{"formula": "spinel MgCr2S4 (100)", "xc": "r²SCAN", "remark": "may be polar", "surface energy σ [J m⁻²]": 0.93}
{"formula": "RhI3 (001)", "sg": "C2/m", "xc": "r2SCAN+D4", "surface energy σ [J m⁻²]": 0.11}